Simulation summary

Compound  Space group  Theory  Magnetization M [Bohr magnetons per atom]
CoPt(NH<sub>3</sub>)<sub>4</sub>(C<sub>2</sub>O<sub>4</sub>)<sub>2</sub>·4H<sub>2</sub>O  I222, no. 23  r²SCAN+U+rVV10  0.07
Ag1 Br6 Cs1 In1  C2, no. 5  r²SCAN+rVV10  0.00
Pd1 Pt1 Ti2  P4/mmm, no. 123  r²SCAN  0.00
Sc2 Te1  I4/mmm, no. 139  r²SCAN  0.00